| compound | system | functional | remark | result |
|---|---|---|---|---|
| V_O near the amorphous-Al2O3/ZnO(11-20) interface | 2.1 Å into the amorphous Al2O3 from interface 1, total charge +1, reaction: H in the O vacancy → the vacancy + H on a nearby anion | r2SCAN + harmonic transition-state theory | one path at one site in one model; only H's modes are counted; no tunnelling; not checked against measurements | kH/kD for the forward reaction at 125 °C 2.0; kH/kD for the forward reaction at 400 °C 1.6 |
| a regular Si-O bond near the interface of orthorhombic Hf0.5Zr0.5O2(100) on amorphous SiO2 | 0.6 Å into the amorphous SiO2 from interface 1, total charge 0, reaction: among the atoms of Si-O + H2O, a step that breaks Hf-O, Hf-O and O-H and forms Hf-O and O-H | r2SCAN + harmonic transition-state theory | one path at one site in one model; a more direct path may be much lower; only H's modes are counted, with one too many at the saddle; no tunnelling; not checked against measurements | kH/kD for the forward reaction at 125 °C 2.3; kH/kD for the forward reaction at 400 °C 1.5; ratio of reverse rate constants for H and D, kr(H)/kr(D), at 125 °C 1.8; ratio of reverse rate constants for H and D, kr(H)/kr(D), at 400 °C 1.3 |